First-principles data

[rev-vdW-DF2] AlCpI2 adsorbed on Al-terminated Al3Ti(110) (remark: some starts fell apart, so it may be short-lived): shortest bond from adsorbate Al to surface Ti = 2.64 Å, shortest bond from adsorbate Al to surface Al = 2.86 Å, shortest bond from adsorbate I to surface Al = 2.79 Å, Al-C bond length within the adsorbate = 2.14 Å, longest C-C bond length within the adsorbate = 1.44 Å, longest Al-I bond length within the adsorbate = 2.97 Å
[rev-vdW-DF2] Al(C₂H₅) adsorbate on γ-phase TiAl(110) with Al termination: shortest bond from adsorbate Al to surface Ti = 2.58 Å, shortest bond from adsorbate Al to surface Al = 2.82 Å, Al-C bond length within the adsorbate = 1.98 Å, C-H bond length within the adsorbate = 1.10 Å, C-C bond length within the adsorbate = 1.54 Å